ytterbium oxybromide (YbOBr) in P4/nmm, #129 / r²SCAN+rVV10 / average second-order on-site IFC of Yb atoms 206 N/m / average second-order on-site IFC of O atoms 204 N/m / average second-order on-site IFC of Br atoms 52 N/m